Crystal	Space group	Case	Theory	Remark	Result
GdYCuO4	Cmcm	-	MACE-MPA-0 (machine-learned potential)	-	elastic Debye temperature 420.2 K
NbW (010)	Cmmm	11.3 Å thick	WC	doubtful: it includes the strain energy of another functional's geometry	surface energy 2.91 J/m²
AsSeCl	C2/m	sheet, 2 layers	LDA	-	electron affinity 5.06 eV
WIrCo2	-	(010) slab, thickness ≈ 9 Å, indexed as {10-10} in the underlying hexagonal cell, Ru substituted for the outermost Ir	HSE06	-	magnetic moment 0.90 μB per atom
Ba8Sr6Ir	R-3	(0001) surface, 14.1 Å film	HSE06	-	calculated band gap 0.00 eV
SrAu2AgZn2 (11-20)	P-3m1	8.9 Å thick	optPBE-vdW	doubtful	density of states within about 0.2 eV of the Fermi level 0.428 states/eV per atom
TiNb2C2	C2/c	-	vdW-DF-cx	-	calculated band gap 0.00 eV
NiSn (10-10)	P63/mmc	13.6 Å thick	HSE06	-	work function 4.17 eV
Ta3W3C2N4	P3m1	neutral N monovacancy (site 1 of 4), 48-atom host supercell, chemical potentials taken from the elemental phases	PET-OMat-S (machine-learned potential)	-	formation energy 3.07 eV
RhCu3 (100)	I4/mmm	3.7 Å thick	HSE06	-	density of states within about 0.2 eV of the Fermi level 0.304 states/eV per atom
In2CrAlO6	R3	-	r2SCAN	-	hole mass (harmonic mean over directions) 3.226 m_e; shear modulus (Hill average) 100.6 GPa; Young's modulus (Hill average) 257.5 GPa; elastic constant C11 375.6 GPa; elastic constant C12 165.0 GPa; elastic constant C13 116.8 GPa
Cs2TiSb2	Ibam	neutral Cs vacancy, 30-atom cell, from the pure elements	PBEsol	-	formation energy 1.87 eV
CaZn2AlSn	F222	-	PBEsol	doubtful: it relaxed to a cell whose proportions differ from the given one's by over 8%	density of states within about 0.4 eV of the Fermi level 0.264 states/eV per atom; energy of mixing from CaZn2Al2 and CaZn2Sn2 in the I4/mmm structure 2.110 meV/atom
Cd2Hg2ZnTe5	I-4m2	(100) surface, 6.8 Å film	BEEF-vdW	-	ionization energy 5.18 eV
Cs2InCrI2Cl4	I4/mmm	-	PBEsol	-	hole mass (harmonic mean over directions) 0.242 m_e; highest zone-centre vibration of the computed cell 279.9 cm⁻¹; largest spin moment on one atom 2.822 μB
Pt11Al5	P2/m	Pd dopant on a Pt site (site 1 of 7), site fraction 1/22	r2SCAN	-	density of states within about 0.4 eV of the Fermi level 0.347 states/eV per atom